Calculated properties

orthorhombic Cs3SbO4 (Pnma, no. 62); HSE06; computed E_gap: 4.7 eV
triclinic LiICl4 (P-1, no. 2); r2SCAN+D4; formation energy: -0.9 eV/atom
monoclinic NaGaS2 (C2/c, no. 15); r2SCAN; V/N: 22 Å^3/atom
triclinic MgPdCl5 (P-1, no. 2); r2SCAN+rVV10; calculated density: 3.23 g cm⁻³; cohesive energy Ec: 3.13 eV/atom
rhombohedral Cs2KSbF6 (R3, no. 146); r2SCAN; computed E_gap: 4.9 eV
triclinic Tl2(C3H6)(B12H12) (P1, no. 1); r2SCAN+rVV10; calculated density: 3.03 g cm⁻³; energy relative to the most stable decomposition products: 45 meV per atom; cohesive energy Ec: 4.33 eV/atom
tetragonal BaNb2O5 (I4_1/amd, no. 141), wavelength: 633, thickness: 10; PBEsol; minimum plasma frequency over polarization directions: 1.71 eV; principal plasma energy ratio ħω_p,mid/ħω_p,max: 1; optical transmission window width above the lowest-energy plasmon: 1.29 eV; 633 nm reflectivity: 55 %; plasmonic figure of merit −ε′/ε″ at 633 nm: 0.38; L*: 49
AgNbO3 (Pm-3m); r2SCAN; electron density-of-states effective mass: 1.80 mₑ; m*e along the lightest axis: 0.44 mₑ; effective electron mass mn* in the direction of largest mass: 0.44 mₑ; CB to CB+1 separation ΔE at the CBM k-point: 2.59 eV; hole DOS mass: 3.99 mₑ; lowest hole effective mass in any crystal direction: 1.85 mₑ
Cu4TiSe4 (P-43m); r2SCAN; formation energy: -0.6 eV/atom
hexagonal BaPdTe (P-6m2, no. 187); a relaxation time of 10 fs in r2SCAN with spin-orbit coupling; peak thermoelectric power factor (PF) for electrons at 600 K with a constant relaxation time of 10 fs: 47.8 μW/(cm K²); power factor S²σ at optimal hole doping at 600 K for a relaxation time of 10 fs: 12.7 μW/(cm K²)
trigonal YTiSbO6 (P312, no. 149); HSE06; V/N: 12 Å^3/atom
orthorhombic CsRb2Au3 (Cmcm, no. 63), element: Cs; a learned potential, harmonic, on a structure that the potential relaxed and DFT didn't; MLIP-predicted lowest ω_opt(Γ) (< 0 if imaginary): 20 1/cm; MLIP highest zone-center phonon frequency without the non-analytical correction: 92 1/cm; lowest cell-doubling zone-boundary phonon frequency (MLIP, imaginary modes shown as negative): 16 1/cm; MLIP minimum phonon frequency ω_min (negative if imaginary, otherwise 0): 0 1/cm; maximum phonon frequency (machine-learning potential): 94 1/cm; first moment of the normalised phonon DOS from a machine-learned potential: 53 1/cm
trigonal Li3H2 (P-3m1, no. 164); r2SCAN+rVV10; optical transmission window width above the lowest-energy plasmon: 0.55 eV; hyperbolic window width ΔE: 0.99 eV; CIELAB chroma: 45; L*: 47; a* (+ red, − green): 44; colour coordinate b*: 10
tetragonal LaCo2B2 (I4/mmm, no. 139); PBEsol; resistivity of a square wire of width 8 nm at 300 K: 25.6 μΩ-cm
tetragonal YNbCo4B4 (P4/mmm, no. 123); r2SCAN, from the optical spectrum; Drude plasma energy ħω_p: 3.84 eV
rhombohedral CaB4O7 (R-3, no. 148); r2SCAN+rVV10; V/N: 10 Å^3/atom
monoclinic CsCuI4 (Cm, no. 8); r2SCAN+rVV10; V/N: 42 Å^3/atom
rhombohedral Na2CuAu3 (R-3m, no. 166); r2SCAN; V/N: 19 Å^3/atom
CaIrO3 (Cmcm); r2SCAN+rVV10; formation energy: -2.0 eV/atom
KLi2As (Fm-3m); PBE; magnetization M: 0.0 μB/atom
A-type La2O3, temperature: 300; Boltzmann equation in PET-MAD (on a structure that the potential relaxed and DFT didn't); phonon mean free path at which the normalized cumulative κL reaches 0.5 (BTE with an MLFF, T = 300 K): 6.5 nm
tetragonal Na3PO4; r2SCAN; e33,max: 0.33 C m⁻²; maximum longitudinal piezoelectric coefficient d33: 5.7 pC/N; highest longitudinal piezoelectric g constant: 89.0 mV m/N; highest piezoelectric charge constant in shear: 20.0 pC/N; hydrostatic charge constant (dh): 0.0 pC/N; maximum thickness-extensional electromechanical coupling k_t²: 1.9 %
tetragonal CaMg3Ge4P8 (P-4, no. 81); r2SCAN; magnetization M: 0.0 μB/atom
tetragonal K2BeSiO4 (I-4, no. 82); r2SCAN; magnetization M: 0.0 μB/atom
rhombohedral NaAuI2 (R-3m, no. 166); r2SCAN, on the structure from HSE06, of the electrons alone, at long wavelengths; n_r2SCAN: 1.783; Δn (r2SCAN): 0.452
rhombohedral Na5Li3Nb8O24 (R3, no. 146), nonmagnetic calculation; r2SCAN; calculated density: 4.53 g cm⁻³; cohesive energy Ec: 5.99 eV/atom
cubic TlLaSe2 (Fd-3m, no. 227); r2SCAN+rVV10; calculated density: 6.60 g cm⁻³; energy relative to the most stable decomposition products: 10 meV per atom; cohesive energy Ec: 4.63 eV/atom
Ga2S3 (R-3m); r2SCAN+D4, averaged at 300 K; direction-averaged hole mass: 0.90 mₑ
monoclinic NaTiO(PO4) (Cc, no. 9); r2SCAN; formation energy: -2.8 eV/atom
cubic MoH2 (Fm-3m, no. 225); anisotropic Eliashberg theory in r2SCAN; anisotropic Migdal–Eliashberg critical temperature Tc calculated with r²SCAN: 12.6 K
W2MoMnB4 (Pmm2); r2SCAN; magnetization M: 0.3 μB/atom
monoclinic BaZnB2O5 (C2, no. 5); r2SCAN; calculated density: 4.27 g cm⁻³; energy relative to the most stable decomposition products: 3 meV per atom; cohesive energy Ec: 5.96 eV/atom